formula, symmetry, functional, remark, total magnetic moment per atom [μB/atom]
Co18Cu11IrNi14, R3m, r²SCAN, the magnetic order is undecided, 0.97
Ag2AlTi, P4mm, r²SCAN, the magnetic order is undecided, 0.00
Au3Pt10Zn3, Pmma, r²SCAN, -, 0.00
gallium vanadate (GaVO4), Immm, r²SCAN, -, 0.00
Au4In8LiRh3, Pm-3m, r²SCAN, -, 0.00
Ba6La2Al3IrO15, Cmc21, r²SCAN, -, 0.00
B2Ru3, P63/mmc, r²SCAN, -, 0.00
C8Nb3Sc6, P-31m, PBEsol, -, 0.00
O12ScW6, R-3, r²SCAN, -, 0.00
Li11RbS16Sb3Ta, P-1, r2SCAN+rVV10, -, 0.00
As3Ca2Mg2Pt, P63/mmc, r²SCAN, -, 0.00
LiO2Ta, R-3m, r²SCAN, -, 0.00
Be11Se12Sr, P-31m, HSE06, -, 0.00
iron orthoniobate (FeNbO4), I41md, HSE06, -, 0.00
In14MnO24Tc, P-1, r²SCAN, the magnetic order is undecided, 0.05
Sr4PdSe3, P-6m2, r2SCAN+rVV10, -, 0.00